Zr2NiSi2 (C2/m), Ge substituting for Si (4-fold site), 1 in 12
functional: r²SCAN
substitution energy E_sub: 0.38 eV

TaMo₆ (R3̄, no. 148), substitutional Nb on the Ta site (Nb(Ta)), sublattice concentration 1/5
functional: r2SCAN+rVV10+SOC
remark: doubtful: it includes the strain energy of another functional's geometry
substitution energy E_sub: 0.11 eV

Mg₃WO₆ (R3̄, no. 148), substitutional Ta on the W site (Ta(W)) (site 1 of 2), sublattice concentration 1/4
functional: PBEsol
substitution energy E_sub: 0.14 eV

Mg₂RhGa (P6₃/mmc, no. 194), substitutional Al on the Ga site (Al(Ga)), sublattice concentration 1/8
functional: optB88-vdW
remark: doubtful: it includes the strain energy of another functional's geometry
substitution energy E_sub: -0.24 eV

chalcopyrite CdGeP2 (I-42d), As substituting for Ge, 1 in 8
functional: r2SCAN+rVV10
substitution energy E_sub: 1.54 eV

Sc3PtAu2In3 (P31m), Ni substituting for Au, 1 in 6
functional: PBEsol
substitution energy E_sub: 0.84 eV

ordered Ge₀.₇₅Si₀.₂₅ (P3m1, no. 156), substitutional B on the Si site (B(Si)) (site 1 of 4), sublattice concentration 1/12
functional: LDA
remark: doubtful: it includes the strain energy of another functional's geometry
substitution energy E_sub: 0.98 eV

TiPd₂ (I4/mmm, no. 139), substitutional Ga on the Pd site (Ga(Pd)), sublattice concentration 1/18
functional: PBEsol
substitution energy E_sub: -0.79 eV

boron disulfide (P2₁/c, no. 14), substitutional C on the B site (C(B)) (site 2 of 2), sublattice concentration 1/8
functional: PBEsol+D3
remark: doubtful: it includes the strain energy of another functional's geometry
substitution energy E_sub: 3.10 eV

Ta₂Ru (P3̄m1, no. 164), substitutional Pt on the Ru site (Pt(Ru)), sublattice concentration 1/12
functional: r²SCAN
substitution energy E_sub: 0.40 eV

ordered In₀.₁₂₅Ga₀.₃₇₅Al₀.₅N (P3m1, no. 156), substitutional Zn on the Al site (Zn(Al)) (site 4 of 4), sublattice concentration 1/12
functional: PBEsol
substitution energy E_sub: 4.20 eV

Sr₂AgAuO₄ (C2/m, no. 12), substitutional Ca on the Sr site (Ca(Sr)), sublattice concentration 1/6
functional: MACE-MPA-0 (machine-learned potential)
substitution energy E_sub: -0.08 eV

TiCu6GeSe8 (I-4m2), Te substituting for Se (next to 3 Cu and 1 Ti), 1 in 16
functional: HSE06
remark: doubtful: it includes the strain energy of another functional's geometry
substitution energy E_sub: 0.50 eV

La₂Ag₃InAl₄ (P4̄m2, no. 115), substitutional Cd on the Ag site (Cd(Ag)) (5-fold site), sublattice concentration 1/12
functional: r2SCAN+SOC
remark: doubtful: it includes the strain energy of another functional's geometry
substitution energy E_sub: 0.15 eV

HfTe3 (P21/m), Na substituting for Hf, 1 in 8
functional: r²SCAN
remark: doubtful: it includes the strain energy of another functional's geometry
substitution energy E_sub: 2.49 eV

Ag2CdSiS3Se (Cm), As substituting for Se, 1 in 4
functional: r2SCAN+rVV10
remark: doubtful: it includes the strain energy of another functional's geometry
substitution energy E_sub: 1.51 eV

MgAlB₄ (P6/mmm, no. 191), substitutional Tl on the Al site (Tl(Al)), sublattice concentration 1/4
functional: PET-MAD-S 1.6 (machine-learned potential)
substitution energy E_sub: 5.53 eV

CsLiHgTe2 (I-4m2), Zn substituting for Li, 1 in 5
functional: r²SCAN
substitution energy E_sub: 2.08 eV

Ta₂NiAl₃ (R3̄m, no. 166), substitutional Pb on the Al site (Pb(Al)), sublattice concentration 1/12
functional: PBEsol
substitution energy E_sub: 2.61 eV

ordered Hf₁.₅Ti₁.₅WSi₄ (Pm, no. 6), substitutional Ga on the Si site (Ga(Si)) (site 8 of 8), sublattice concentration 1/16
functional: r²SCAN
substitution energy E_sub: 0.04 eV

CaRu₂Ga₃ (Cmcm, no. 63), substitutional Pd on the Ru site (Pd(Ru)), sublattice concentration 1/8
functional: r²SCAN
substitution energy E_sub: -0.87 eV

majindeite (Mg₂Mo₃O₈), substitutional Ag on the Mg site (Ag(Mg)) (6-fold site), sublattice concentration 1/4
functional: LDA
remark: doubtful: it includes the strain energy of another functional's geometry
substitution energy E_sub: 5.52 eV

Al2AsSb (R-3m), Te substituting for Sb, 1 in 13
functional: r2SCAN+SOC
remark: doubtful: it includes the strain energy of another functional's geometry
substitution energy E_sub: -0.57 eV

Nb₄ZnSnC₂ (P6̄m2, no. 187), substitutional Cu on the Zn site (Cu(Zn)), sublattice concentration 1/4
functional: PET-OMat-S (machine-learned potential)
substitution energy E_sub: 0.51 eV